{"formula": "amorphous In-Ga-Zn oxide (In:Ga:Zn = 3:1:2)", "case": "O vacancy (charge +1; the missing O was bonded to 2 In, 1 Ga and 1 Zn; nearest metals In at 1.7 Å, In at 1.9 Å, Ga at 2.2 Å, Zn at 3.0 Å and Ga at 3.4 Å)", "xc": "LAK on r2SCAN geometries", "remark": "not checked against measurements; a learned potential made the glass; it may ionize in a larger cell; this form is never the stable one in HSE06", "In, Ga and H hyperfine-induced ESR width (SD of the full spectrum about its centre) [mT]": 328.0, "standard deviation of the complete electron paramagnetic resonance line shape from hyperfine coupling to all indium, gallium and hydrogen nuclei but the single largest contributor [mT]": 95.0, "normalized participation ratio of the spin density (~170-atom cell)": 0.052}